Calculated properties

Y5Cu2Al (space group I4/mcm) by DFT (r2SCAN) -> magnetic moment 0.1 μB per atom
orthorhombic VWCr14 (space group Cmmm) by DFT (r2SCAN) -> magnetic moment 0.0 μB per atom
monoclinic Tl3AgMn2Se6 (space group C2/m) by DFT (r2SCAN) -> magnetic moment 0.5 μB per atom
orthorhombic BaMgIn (space group Imm2) by DFT (r2SCAN) -> magnetic moment 0.1 μB per atom